r2SCAN gives an O atom (bonded to 2 Ga and 1 Zn; 1.51 Å from the defect) at interstitial H (charge -1; as a hydroxyl; nearest metals Ga at 2.4 Å, Zn at 2.6 Å, Ga at 2.6 Å, In at 2.7 Å and In at 2.9 Å) in melt-quenched amorphous InGaZnO4 (quench rate 3 K/ps) (remark: not checked against measurements; a learned potential made the glass; metals trap two of the electrons, and in HSE06 such forms are almost never as stable as charge +1; includes a lasting rearrangement of the glass; without the cell's charged background, about 0.2 eV higher per unit of positive charge; with the core hole its sign may differ) an initial-state O 1s binding-energy shift (relative to its element's mean in the defect-free film) of -0.10 eV and an initial-state O 1s binding-energy shift (relative to the same atom without the defect) of -0.13 eV.